Calculated properties

Compound; Symmetry; Case; Method; Remark; Net spin moment of the cell [μB]; Largest spin moment on one atom [μB]
Pb4Sn2Se5Te; P3m1; In substituting for Pb (site 1 of 4), 1 in 12; r2SCAN meta-GGA; doubtful: the moment doesn't fit the electron count, so bands are partly filled on this k-mesh; 0.556; 0.129
Lu2MnSe4 spinel; -; sulfur at the selenium position, doped with 6.25% sulfur; r2SCAN meta-GGA; -; 20; 4.480
InGaAl2N4; P-42c, tetragonal; magnesium at the indium position, substituted fraction x = 1/4; r²SCAN+rVV10; -; 0.998; 0.172
Ca2RuAg3O6; C2/m; Cd substituting for Ag (3-fold site), 1 in 9; HSE06 hybrid DFT; not the ground state; 8; 2.167
K6InTe4Cl; P63mc, hexagonal; iodine at the tellurium position (4-fold site), substituted fraction x = 1/8; r2SCAN meta-GGA; -; 1; 0.247
KGdS2; R-3m, rhombohedral; nitrogen at the sulfur position, doped with 7.14% nitrogen; DFT (PBEsol); -; 48; 6.920
KNa2PO3S; Cm, monoclinic; neutral antisite sulfur on the phosphorus sublattice, supercell size: 32 atoms; r2SCAN meta-GGA; -; 1; 0.440
CuC2N3; Cmcm, orthorhombic; tin at the copper position, substituted fraction x = 1/6; DFT-LDA; doubtful; 0.002; 0.001